Calculated properties

Zn4SeTe2S [Cm] (+0.8% uniaxial strain along [001]) was studied in optB88-vdW, where its average electron effective mass equals 0.10 m_e.